Computed values

Li$_{2}$Y$_{2}$Sn$_{2}$Mo$_{9}$O$_{24}$ (R3m) by r2SCAN+rVV10 -> bulk modulus B 86 GPa
FeAlW$_{2}$O$_{6}$F$_{6}$ (R3) by r2SCAN+U+rVV10 -> bulk modulus B 42 GPa
Cu$_{5}$AuSnGe (Pmm2) by r2SCAN -> bulk modulus B 127 GPa
ZrSe$_{2}$S (P2$_{1}$/m) by r2SCAN+rVV10 -> bulk modulus B 41 GPa